| Compound | Space group | Case | Theory | Remark | Result |
|---|---|---|---|---|---|
| CuO2P | I-42d | on the lattice of CuBO2 | DFT-r2SCAN | - | N(E) within ~0.2 eV of EF 0.350 states/eV per atom |
| Pb2SSnTe2 | P3m1 | +0.8% biaxial strain in the (0001) plane | DFT-HSE06 | - | computed band-gap energy 0.79 eV |
| HfS6Ti2 | P-31m | -1% biaxial strain in the (0001) plane | PET-MAD-S 1.6+D3(BJ) (machine-learned potential) | - | lowest zone-centre optic mode frequency (negative when imaginary) 79.63 cm⁻¹ |
| AlBN2 | R3m | +2.25% shear strain between [1-100] and [0001] | GW (G₀W₀@PBEsol) | - | computed minimum direct band gap 5.122 eV |
| ordered TiPtSn0.5Si0.5 | P-4m2 | - | DD-RSH-CAM | - | computed band-gap energy 1.16 eV |
| ordered Hg0.2Zn0.8Te | R3m | +3% uniaxial strain along [1-100], other dimensions held | DFT-HSE06 | - | average nearest-neighbor distance 2.692 Å; min. Te–1NN distance 2.670 Å; longest center-to-vertex distance in the Te coordination polyhedron 2.829 Å |
| NbTiZn2 | P4/mmm | +2% uniaxial strain along [100], other dimensions held | OFR2 | - | N(E) within ~0.2 eV of EF 0.661 states/eV per atom; Fermi velocity averaged over the Fermi surface 3.910 10⁵ m/s; energy relative to the unstrained structure 3.987 meV per atom; uniaxial stress (tension positive) 4.106 GPa |
| AgIn5La | P4/mmm | - | DFT-PBEsol | - | bulk modulus 60 GPa |
| ScGa5N6 | P-4m2 | - | PET-OMat-S (machine-learned potential) | without LO-TO splitting | highest-frequency Γ mode without LO–TO splitting 699 cm⁻¹ |
| AgSn2Te3 | Immm | - | HSE03 | - | N(E) within ~0.2 eV of EF 0.345 states/eV per atom; Voigt–Reuss–Hill shear modulus 18.67 GPa; Hill-averaged Young's modulus 49.70 GPa; Poisson's ratio (Hill) 0.331; polycrystalline longitudinal sound velocity 3.268 km/s; speed of sound (shear waves, polycrystal) 1.642 km/s |
| Ge3C | R3m | - | GFN1-xTB (tight binding) | - | lowest zone-centre optic mode frequency (negative when imaginary) 62.61 cm⁻¹ |
| Cu2Ti | Cmcm | - | AM05 | - | atomic volume 12.9 Å^3/atom |
| ordered Ge0.25Sn0.5Si0.25O2 | Cmm2 | on the lattice of HfSn2SiO8 | DD-PBE0 | - | computed band-gap energy 2.84 eV |
| TaTiZn4 | P4/mmm | - | DFT-PBEsol | - | in-plane ρλ product 9.478 10⁻¹⁶ Ω m²; c-axis resistivity–mean free path product 31.93 10⁻¹⁶ Ω m²; Poisson's ratio (Hill) 0.272; polycrystalline longitudinal sound velocity 4.948 km/s; speed of sound (shear waves, polycrystal) 2.768 km/s; ΘD (elastic) 375.3 K |
| WNi3In2 | P4/mmm | - | LAK | - | N(E) within ~0.2 eV of EF 0.677 states/eV per atom |
| GdLiO2 | R-3m | - | DFT-HSE06 | - | magnetic moment per atom 1.75 Bohr magnetons per atom |
| KCuS | P-6m2 | - | PET-OMat-S (machine-learned potential) | - | second-order elastic constant C44 18.06 GPa; Poisson's ratio (Hill) 0.235; polycrystalline longitudinal sound velocity 4.941 km/s; speed of sound (shear waves, polycrystal) 2.908 km/s; ΘD (elastic) 342.3 K |
| Mo2TaW | P4/mmm | on the lattice of WMo2Cr | DFT-HSE06 | - | computed band-gap energy 0.00 eV |
| ordered Ga0.625Al0.375P | P3m1 | - | PBEsol+D3(BJ) | doubtful: it includes the strain energy of another functional's geometry | ΔHf -0.40 eV per atom |
| ordered AlAs0.4Sb0.6 | R3m | - | MN15 | - | computed minimum direct band gap 2.689 eV |
| AlPSeS2 | C2/m | - | rVV10 | - | atomic volume 24.2 Å^3/atom |
| CNVW3 | Imm2 | +1.5% biaxial strain in the (010) plane | HSE12s | - | atomic volume 11.8 Å^3/atom |
| Mg2CuInS4 | I-42m | - | DFT (LDA) | - | second-order elastic constant C33 88.78 GPa; second-order elastic constant C44 31.79 GPa; Poisson's ratio (Hill) 0.358; polycrystalline longitudinal sound velocity 5.364 km/s; speed of sound (shear waves, polycrystal) 2.525 km/s; ΘD (elastic) 306.9 K |
| N4NbTiZr2 | P3m1 | - | PET-OMat-S (machine-learned potential) | - | atomic volume 11.2 Å^3/atom |